Computed values

| crystal | symmetry | system | functional | remark | result |
|---|---|---|---|---|---|
| Si<sub>2</sub>H<sub>6</sub>* + F* → SiH<sub>3</sub>SiH<sub>2</sub>* + HF* on Si/Ti-terminated C54-type TiSi<sub>2</sub>(131) (a < b < c setting) | - | - | harmonic transition-state theory on optB88-vdW//rev-vdW-DF2 | the same calculation in rev-vdW-DF2 missed its lab check on barriers | lg(k<sub>f</sub>/s⁻¹) at 200 °C, site-normalised, unit coverages -10.3; lg(k<sub>f</sub>/s⁻¹) at 300 °C, site-normalised, unit coverages -6.3; lg(k<sub>f</sub>/s⁻¹) at 400 °C, site-normalised, unit coverages -3.5 |
| beta-gallium(III) oxide | C2/m | Ca atom occupying a Ga lattice site (Ca<sub>Ga</sub>), charge +1, spin 1, on the Ga site with 6 O at a mean 2.00 Å, about C1 symmetry, nucleus: O with 3 Ga at 1.91 to 2.06 Å, 4.92 Å from the atom with the most spin | PBEsol on HSE06 geometries | - | isotropic part of the ¹⁷O hyperfine tensor -22.2 MHz; ¹⁷O dipolar hyperfine coupling T (A∥ = a<sub>iso</sub> + 2T) -26.7 MHz; quadrupolar coupling constant χ of oxygen-17 -1.14 MHz; N↑ − N↓ in the atom's Voronoi cell 0.341 electrons |
| the reaction IrF6* → IrF5* + F* on Al/Ir-terminated IrAl(110) precovered with 2.9 CH3CH(CH2)CH3 per nm² | - | 1.02 nm² cell | harmonic transition-state theory on optB88-vdW//rev-vdW-DF2 | the same calculation in rev-vdW-DF2 missed its lab check on clean surfaces' barriers; any barrier to entering the layer is left out; may be too fast, as any rise to the separated fragments isn't counted | log10 of the reactive sticking coefficient at 300 °C, neglecting site blocking by the layer 0.0 |
| zinc-blende ZnS | - | vacancy-H pair (V<sub>Zn</sub>–H<sub>i</sub>), charge -1, C3v symmetry, local vibrational mode: the 2nd highest of 3, a bend or wag of H across its bond to S, 2-fold degenerate | HSE06 at r²SCAN's lattice | - | vibrational wavenumber in the harmonic approximation using a cell with 64 sites and a single k point 583 cm⁻¹ |